First-principles data

| crystal | case | theory | remark | result |
|---|---|---|---|---|
| amorphous Ga-Zn oxide (Ga:Zn = 5:1) | Ga atom (bonded to 4 O at 1.82 to 1.88 Å) (the higher in coupling of 2 such), defect-free, quenched sample 5 | r2SCAN with semicore states | such values missed their lab check; a learned potential made the glass | quadrupole coupling C_Q of ⁷¹Ga 11.3 MHz |
| amorphous gallium-zinc oxide (2:1 Ga:Zn) | Ga atom (bonded to 4 O; 3.13 Å from the defect) at an O vacancy holding two H (charge 0; as two H on metals; the missing O was bonded to 2 Ga and 1 Zn; nearest metals Ga at 1.7 Å, Ga at 1.9 Å, Zn at 2.0 Å, Zn at 3.0 Å and Ga at 3.1 Å) | LAK on r2SCAN geometries | such values missed their lab check; a learned potential made the glass; the sign means little, as η is near 1 | quadrupole coupling C_Q of ⁷¹Ga -12.7 MHz |
| amorphous indium-gallium oxide (1:5 In:Ga) | Ga atom (bonded to 4 O at 1.83 to 1.86 Å), defect-free, quenched sample 5 | r2SCAN with semicore states | such values missed their lab check; a learned potential made the glass | quadrupole coupling C_Q of ⁷¹Ga 12.3 MHz |
| amorphous Ga2O3 | Ga atom (bonded to 4 O at 1.77 to 1.95 Å), defect-free, quenched sample 7 | LAK on r2SCAN geometries | such values missed their lab check; a learned potential made the glass; the sign means little, as η is near 1 | quadrupole coupling C_Q of ⁷¹Ga 23.7 MHz |
| amorphous indium-gallium oxide (1:2 In:Ga) | Ga atom (bonded to 6 O; 3.86 Å from the defect) at an O vacancy (charge 0; the missing O was bonded to 2 In and 1 Ga; nearest metals In at 1.6 Å, Ga at 1.8 Å, In at 2.7 Å, Ga at 3.0 Å and Ga at 3.3 Å) | HSE06 on r2SCAN geometries | such values missed their lab check; a learned potential made the glass | quadrupole coupling C_Q of ⁷¹Ga 15.2 MHz |
| amorphous 3:2:1 indium-gallium-zinc oxide | Ga atom (bonded to 5 O at 1.84 to 2.35 Å), defect-free, quenched sample 4 | r2SCAN with semicore states | such values missed their lab check; a learned potential made the glass | quadrupole coupling C_Q of ⁷¹Ga 25.2 MHz |
| amorphous Ga-Zn oxide (Ga:Zn = 1:5) | Ga atom (with a share of the trapped electrons; neighbours O at 1.83, 1.94 and 1.94 Å; nearest metal Ga at 2.41 Å; 3.44 Å from the defect) at interstitial H (charge -1; as a hydroxyl; nearest metals Ga at 2.3 Å, Zn at 2.6 Å, Zn at 2.7 Å, Ga at 2.7 Å and Ga at 3.4 Å) | LAK on r2SCAN geometries | such values missed their lab check; a learned potential made the glass; metals trap two of the electrons, and in HSE06 such forms are almost never as stable as charge +1 | quadrupole coupling C_Q of ⁷¹Ga 28.8 MHz; field-gradient asymmetry η 0.56 |
| amorphous 10:1:1 indium-gallium-zinc oxide | Ga atom (bonded to 4 O; 2.86 Å from the defect) at interstitial H (charge -1; as a hydroxyl; nearest metals In at 2.5 Å, In at 2.7 Å, In at 2.8 Å, Ga at 2.8 Å and Ga at 2.9 Å) | HSE06 on r2SCAN geometries | such values missed their lab check; a learned potential made the glass; it may ionize in a larger cell; metals trap two of the electrons, and in HSE06 such forms are almost never as stable as charge +1 | quadrupole coupling C_Q of ⁷¹Ga 16.8 MHz |
| amorphous 2:1:3 indium-gallium-zinc oxide | Ga atom (bonded to 5 O; 3.07 Å from the defect) at an O vacancy (charge +2; the missing O was bonded to 3 In and 1 Ga; nearest metals In at 2.2 Å, In at 2.3 Å, In at 2.5 Å, Ga at 2.6 Å and Ga at 3.1 Å) | DFT-r2SCAN | such values missed their lab check; a learned potential made the glass | quadrupole coupling C_Q of ⁷¹Ga 6.1 MHz; field-gradient asymmetry η 0.62 |
| amorphous 1:3:6 indium-gallium-zinc oxide | Ga atom (neighbours O at 1.85, 1.93, 2.02 and 2.14 Å; H at 1.60 Å; nearest metal Zn at 2.77 Å; 1.6 Å from the defect) at an O vacancy with one H 3.7 Å away (charge -1; as H on metal; the missing O was bonded to 1 Ga and 3 Zn; the metals nearest to the vacant site are Ga at 1.3 Å, Ga at 1.7 Å, Zn at 2.3 Å, Zn at 3.3 Å and Zn at 3.4 Å) | DFT-r2SCAN | such values missed their lab check; a learned potential made the glass; metals trap two of the electrons, and in HSE06 such forms are almost never as stable as charge +1; the sign means little, as η is near 1 | quadrupole coupling C_Q of ⁷¹Ga -22.6 MHz; field-gradient asymmetry η 1 |
| amorphous indium-gallium oxide (1:1 In:Ga) | Ga atom (neighbours O at 1.81, 1.83, 1.85 and 1.87 Å; nearest metal Ga at 2.95 Å; 2.35 Å from the defect) at interstitial H (charge +1; as a hydroxyl; nearest metals Ga at 2.3 Å, Ga at 2.4 Å, Ga at 2.7 Å, Ga at 2.8 Å and In at 2.9 Å) | DFT-r2SCAN | such values missed their lab check; a learned potential made the glass | quadrupole coupling C_Q of ⁷¹Ga -16.3 MHz; field-gradient asymmetry η 0.53 |
| amorphous Ga-Zn oxide (Ga:Zn = 1:1) | Ga atom (bonded to 4 O at 1.83 to 1.90 Å), defect-free, quenched sample 3 | LAK on r2SCAN geometries | such values missed their lab check; a learned potential made the glass | quadrupole coupling C_Q of ⁷¹Ga 21.0 MHz |
| amorphous 1:4:1 indium-gallium-zinc oxide | Ga atom (bonded to 5 O; 3.93 Å from the defect) at an O vacancy holding one H (charge -1; as H on metal; the missing O was bonded to 1 In, 2 Ga and 1 Zn; nearest metals Zn at 2.1 Å, In at 2.2 Å, Ga at 2.2 Å, Ga at 2.8 Å and Zn at 3.1 Å) | DFT-r2SCAN | such values missed their lab check; a learned potential made the glass; it may ionize in a larger cell; metals trap two of the electrons, and in HSE06 such forms are almost never as stable as charge +1 | quadrupole coupling C_Q of ⁷¹Ga -14.0 MHz; field-gradient asymmetry η 0.79 |
| amorphous 1:1:2 indium-gallium-zinc oxide | Ga atom (bonded to 4 O; 3.73 Å from the defect) (the lower in coupling of 2 such) at an O vacancy with one H 4.8 Å away (charge -1; as H on metal; the missing O was bonded to 1 In and 2 Zn; the metals nearest to the vacant site are In at 1.4 Å, Zn at 2.0 Å, Zn at 2.5 Å, Zn at 3.1 Å and Zn at 3.3 Å) | LAK on r2SCAN geometries | such values missed their lab check; a learned potential made the glass; metals trap two of the electrons, and in HSE06 such forms are almost never as stable as charge +1 | quadrupole coupling C_Q of ⁷¹Ga -18.7 MHz |
| amorphous 1:1:4 indium-gallium-zinc oxide | Ga atom (bonded to 4 O; 3.76 Å from the defect) at an O vacancy (charge +2; the missing O was bonded to 4 Zn; nearest metals Zn at 1.9 Å, Zn at 2.0 Å, Zn at 2.2 Å, Zn at 2.5 Å and Zn at 3.4 Å) | HSE06 on r2SCAN geometries | such values missed their lab check; a learned potential made the glass; includes a lasting rearrangement of the glass | quadrupole coupling C_Q of ⁷¹Ga -11.4 MHz |
| amorphous In-Ga-Zn oxide (In:Ga:Zn = 4:2:3) | Ga atom (bonded to 4 O; 3.92 Å from the defect) at an O vacancy (charge +2; the missing O was bonded to 4 In; nearest metals In at 2.3 Å, In at 2.5 Å, In at 2.6 Å, Zn at 3.2 Å and In at 3.4 Å) | DFT-r2SCAN | such values missed their lab check; a learned potential made the glass | quadrupole coupling C_Q of ⁷¹Ga -13.6 MHz; field-gradient asymmetry η 0.61 |
| amorphous 1:2:1 indium-gallium-zinc oxide | Ga atom (bonded to 4 O; 3.65 Å from the defect) at an O vacancy (charge +2; the missing O was bonded to 2 Ga and 1 Zn; nearest metals Ga at 1.9 Å, Zn at 2.3 Å, Ga at 2.6 Å, Zn at 3.2 Å and Zn at 3.2 Å) | DFT-r2SCAN | such values missed their lab check; a learned potential made the glass | quadrupole coupling C_Q of ⁷¹Ga 35.4 MHz; field-gradient asymmetry η 0.41 |
| amorphous 2:3:1 indium-gallium-zinc oxide | Ga atom (bonded to 5 O; 2.84 Å from the defect) at interstitial H (charge -1; as H on metal; nearest metals Ga at 1.5 Å, Ga at 2.4 Å, Ga at 2.8 Å, Ga at 3.1 Å and Ga at 3.3 Å) | DFT-r2SCAN | such values missed their lab check; a learned potential made the glass; usually not the lowest form at this charge; includes a lasting rearrangement of the glass | quadrupole coupling C_Q of ⁷¹Ga -22.8 MHz; field-gradient asymmetry η 0.80 |
| amorphous 5:1:6 indium-gallium-zinc oxide | Ga atom (bonded to 4 O; 3.92 Å from the defect) at an O vacancy (charge 0; the missing O was bonded to 4 Zn; nearest metals Zn at 1.6 Å, Zn at 1.6 Å, Zn at 1.7 Å, Zn at 2.1 Å and Ga at 3.5 Å) | LAK on r2SCAN geometries | such values missed their lab check; a learned potential made the glass | quadrupole coupling C_Q of ⁷¹Ga -11.0 MHz |
| amorphous 3:1:2 indium-gallium-zinc oxide | Ga atom (bonded to 4 O; 3.65 Å from the defect) at an O vacancy holding two H (charge 0; as two H on metals; the missing O was bonded to 1 In and 2 Zn; nearest metals Zn at 2.0 Å, In at 2.0 Å, Zn at 2.3 Å, In at 3.2 Å and Ga at 3.5 Å) | LAK on r2SCAN geometries | such values missed their lab check; a learned potential made the glass | quadrupole coupling C_Q of ⁷¹Ga 13.4 MHz |
| amorphous-phase InGaZnO4 | Ga atom (bonded to 4 O; 3.70 Å from the defect) at an O vacancy holding one H (charge -1; as H on metal; the missing O was bonded to 1 Ga and 3 Zn; nearest metals Zn at 1.6 Å, Zn at 1.8 Å, Ga at 1.9 Å, Zn at 2.0 Å and In at 3.4 Å) | LAK on r2SCAN geometries | such values missed their lab check; a learned potential made the glass; metals trap two of the electrons, and in HSE06 such forms are almost never as stable as charge +1 | quadrupole coupling C_Q of ⁷¹Ga 9.5 MHz |
| amorphous indium-gallium oxide (3:1 In:Ga) | Ga atom (bonded to 4 O at 1.79 to 1.89 Å), defect-free, quenched sample 5 | LAK on r2SCAN geometries | such values missed their lab check; a learned potential made the glass | quadrupole coupling C_Q of ⁷¹Ga -14.6 MHz |
| amorphous gallium-zinc oxide (1:2 Ga:Zn) | Ga atom (with a share of the trapped electrons; neighbours O at 1.88, 1.94, 1.96 and 2.11 Å; nearest metal Ga at 2.56 Å; 1.87 Å from the defect) at an O vacancy holding one H (charge -1; as H on metal; the missing O was bonded to 3 Ga; nearest metals Ga at 1.5 Å, Ga at 1.9 Å, Ga at 2.0 Å, Zn at 2.5 Å and Zn at 3.4 Å) | HSE06 on r2SCAN geometries | such values missed their lab check; a learned potential made the glass; it may ionize in a larger cell; metals trap two of the electrons, and in HSE06 such forms are almost never as stable as charge +1 | quadrupole coupling C_Q of ⁷¹Ga -14.7 MHz; field-gradient asymmetry η 0.84 |
| amorphous 1:3:2 indium-gallium-zinc oxide | Ga atom (bonded to 4 O; 3.68 Å from the defect) at interstitial H (charge +1; as a hydroxyl; nearest metals Ga at 2.4 Å, In at 2.6 Å, Ga at 2.7 Å, Zn at 2.9 Å and Ga at 3.2 Å) | HSE06 on r2SCAN geometries | such values missed their lab check; a learned potential made the glass | quadrupole coupling C_Q of ⁷¹Ga 23.0 MHz |